Task: estimate the r2SCAN+rVV10 and r2SCAN result for chalcopyrite LiGaTe$_2$ [I$\bar{4}$2d].
Answer: Frohlich constant for electrons 0.674, conduction-band polaron binding energy 19 meV, polaron effective mass m*$_p$ (electron) 0.71 m_e, Fröhlich polaron coupling constant for holes 0.572, E$_b$ (hole polaron) 16 meV and effective mass of the hole polaron 0.44 m_e